Calculated properties

Within GW (G0W0@PBE), titanium orthosilicate (Cmmm) is found to have a calculated VBM–CBM gap of 2.9 eV.
HgZnTe2 (P3m1) was studied in SevenNet-l3i5 (machine-learned potential), where its V/N equals 33 Å³/atom.
3C-carborundum was studied in PBE, where its total energy with respect to the P63mc structure (form 1) equals 0.50 meV per atom.
ZrSiC₂ (P3m1) was studied in PW91, where its formation energy equals -0.1 eV per atom.
Ga₂PSb (P4̄m2) (+2.4% biaxial strain parallel to (001)) was studied in PBE, where its elastic strain energy equals 7.995 meV per atom and its mean biaxial stress (tension positive) equals 2.154 GPa.
CuZn₂As₂O₈ (P1̄) (+2.25% biaxial strain parallel to (010)) was studied in HSE06, where its calculated VBM–CBM gap equals 3.8 eV.
Within PBE0@PBE, MgZnW₂O₈ (P2) (-1% biaxial strain parallel to (001)) is found to have a calculated min. direct gap of 5.617 eV.
Ba4ScNbSe8 (C2/m) was studied in PBEsol (remark: doubtful: it includes the strain energy of another functional's geometry), where its formation energy equals -1.6 eV per atom.
Sc3In2N5 (C2/m) (+1% uniaxial strain along [001], other dimensions held) was studied in PBEsol, where its calculated min. direct gap equals 1.305 eV.
Within r2SCAN, CrFeCoCu (F4̄3m) (remark: doubtful: it includes the strain energy of another functional's geometry) is found to have a formation energy of 0.3 eV per atom.
Within PBE, HfZrGe₂O₈ (I4̄) (under 10 GPa pressure) is found to have a volume change of -4.234 %.
Ca2Ge (Pnma) (-1.5% biaxial strain in the (001) plane) was studied in r2SCAN, where its longest center-to-vertex distance in the Ge coordination polyhedron equals 3.540 Å and its perpendicular strain ε⊥ along the (001) normal equals 1.058 %.